DFT (r2SCAN) predicts that a Zn atom (bonded to 5 O; 3.95 Å from the defect) at interstitial H (charge -1; as a hydroxyl; nearest metals Ga at 2.7 Å, In at 2.8 Å, In at 2.8 Å, Zn at 2.9 Å and In at 2.9 Å) in amorphous InGaZnO4 (remark: such values missed their lab check; a learned potential made the glass; it may ionize in a larger cell; metals trap two of the electrons, and in HSE06 such forms are almost never as stable as charge +1) has a quadrupole coupling C_Q of ⁶⁷Zn of 20.1 MHz and a field-gradient asymmetry η of 0.40.